DFT results

formula  case  method  remark  binding energy offset of the zirconium 3d5/2 photoemission peak from the substrate's own peak [eV]
monoclinic ZrO2(-111) hydroxylated to 4.5 bridged OH groups/nm²  surface Zr atom (bonded to 6 O, and to O of the adsorbate; 1.7 Å below the adsorbate-free surface's top heavy atom) beside intact adsorbed iPrOH, coverage 0.75 per nm²  HSE06 ΔSCF on r2SCAN+rVV10 geometries  its lab check passed, but had no case like this; a bond of the surface opens; less sure for a transition metal in a compound  0.07